Computed values

wurtzite Al<sub>0.67</sub>Sc<sub>0.33</sub>N(0001) capacitor with short-circuited W(110) electrodes, 10-cation-layer monodomain film, minority cations ordered in zigzag chains, sharp interfaces, bcc W electrodes strained to the film lattice
functional: RPBE on r2SCAN+rVV10 geometries
remark: the same calculation in HSE06 missed its lab check
n-type SBH (polarization away from the interface): 0.83 eV
n-type Schottky barrier with polarisation pointing towards the interface: 1.33 eV
hole Schottky barrier height with polarization pointing away from the interface: 2.16 eV
hole barrier Φ<sub>h</sub> at the interface with positive bound polarization charge: 1.66 eV

MFM capacitor of P4mm-phase PbZr<sub>0.5</sub>Ti<sub>0.5</sub>O<sub>3</sub> (001) with its O-terminated IrO<sub>2</sub>(101) top and bottom electrodes shorted, 11 cation planes thick, ending in (Zr,Ti)O2, ordered alloy, rutile IrO2 strained to fit the film, abrupt single-domain model
functional: r2SCAN+rVV10
remark: the same calculation in HSE06 missed its lab check; the electrode is strained by up to 5.9%; an electrode reconstructed
n-type SBH (polarization away from the interface): 2.01 eV
n-type Schottky barrier with polarisation pointing towards the interface: 0.86 eV
hole Schottky barrier height with polarization pointing away from the interface: 0.80 eV
hole barrier Φ<sub>h</sub> at the interface with positive bound polarization charge: 1.94 eV

a shorted capacitor of polar (Pca21) Hf0.5Zr0.5O2 (001) between Ti-ended TiN(111) electrodes, 8 cation planes thick, ordered alloy, rock-salt TiN strained to fit the film, abrupt single-domain model, polarization counted from cubic fluorite, with Y in place of all the outermost cations and 1/2 O removed for each outermost cation at its top interface, polarized toward the top interface
functional: RPBE on r2SCAN+rVV10 geometries
remark: the same calculation in HSE06 missed its lab check
n-type SBH (polarization away from the interface): 0.72 eV
n-type Schottky barrier with polarisation pointing towards the interface: 0.47 eV
hole Schottky barrier height with polarization pointing away from the interface: 3.42 eV
hole barrier Φ<sub>h</sub> at the interface with positive bound polarization charge: 3.67 eV

wurtzite Al<sub>0.67</sub>Sc<sub>0.33</sub>N(0001) capacitor with short-circuited Mo(110) electrodes, 8 cation planes thick, ordered alloy with zigzag chains of the rarer cation, bcc Mo strained to fit the film, abrupt single-domain model, with 1/3 N removed for each outermost cation at its top interface, polarized toward the top interface
functional: LDA on r2SCAN+rVV10 geometries
remark: the same calculation in HSE06 missed its lab check
n-type SBH (polarization away from the interface): 0.81 eV
n-type Schottky barrier with polarisation pointing towards the interface: 0.74 eV
hole Schottky barrier height with polarization pointing away from the interface: 1.96 eV
hole barrier Φ<sub>h</sub> at the interface with positive bound polarization charge: 2.03 eV

zero-bias MIM junction of FE ZrO<sub>2</sub>(001) (Pca2_1) with Cr(110) on both sides, ferroelectric thickness 8 cation layers, mismatch strain applied to the bcc Cr metal, abrupt junctions, one domain, P referred to centrosymmetric cubic fluorite
functional: r2SCAN+rVV10
remark: the same calculation in HSE06 missed its lab check
n-type SBH (polarization away from the interface): 1.36 eV
n-type Schottky barrier with polarisation pointing towards the interface: 1.17 eV
hole Schottky barrier height with polarization pointing away from the interface: 3.07 eV
hole barrier Φ<sub>h</sub> at the interface with positive bound polarization charge: 3.27 eV

polar orthorhombic Hf<sub>0.5</sub>Zr<sub>0.5</sub>O<sub>2</sub>(001) thin film (space group Pca2_1) with silicon-terminated CoSi<sub>2</sub>(001) top and bottom electrodes shorted together, 8 cation planes thick, ordered alloy, fluorite-type CoSi2 strained to fit the film, abrupt single-domain model, polarization counted from cubic fluorite, with 1 O added for each outermost cation at its top interface, polarized toward the top interface
functional: LDA on r2SCAN+rVV10 geometries
remark: the same calculation in HSE06 missed its lab check; the electrode is strained by up to 5.1%; an electrode reconstructed
n-type SBH (polarization away from the interface): 1.15 eV
n-type Schottky barrier with polarisation pointing towards the interface: 0.89 eV
hole Schottky barrier height with polarization pointing away from the interface: 2.82 eV
hole barrier Φ<sub>h</sub> at the interface with positive bound polarization charge: 3.08 eV

zero-bias MIM junction of FE ZrO<sub>2</sub>(111) (Pca2_1) with Ru(0001) on both sides, 6 cation planes thick, hcp Ru strained to fit the film, abrupt single-domain model, polarization counted from cubic fluorite, with 1/2 O removed and 1/2 F added for each outermost cation at its top interface, polarized toward the top interface
functional: HSE06 band edges on the r2SCAN+rVV10 line-up
remark: this method missed its lab check
n-type SBH (polarization away from the interface): 2.00 eV
n-type Schottky barrier with polarisation pointing towards the interface: 2.15 eV
hole Schottky barrier height with polarization pointing away from the interface: 3.49 eV
hole barrier Φ<sub>h</sub> at the interface with positive bound polarization charge: 3.34 eV

a shorted capacitor of wurtzite Al0.86Sc0.14N (0001) between Nb-ended NbN(111) electrodes, 8 cation planes thick, ordered alloy with zigzag chains of the rarer cation, rock-salt NbN strained to fit the film, abrupt single-domain model
functional: LDA on r2SCAN+rVV10 geometries
remark: the same calculation in HSE06 missed its lab check
n-type SBH (polarization away from the interface): 0.85 eV
n-type Schottky barrier with polarisation pointing towards the interface: 1.74 eV
hole Schottky barrier height with polarization pointing away from the interface: 2.55 eV
hole barrier Φ<sub>h</sub> at the interface with positive bound polarization charge: 1.66 eV